First-principles data

## GdAu₂ (I4/mmm)
r²SCAN results
color coordinate L*: 74
colour parameter a*: 1
CIE b*: -1
CIELAB chroma C*: 1